DFT-HSE06 gives the (01-18) surface of CuPt-ordered Ga2AsP (R3m) (ending in Ga2AsP over Ga2AsP, from the bulk band edges) a CBM depth below vacuum of 3.54 eV.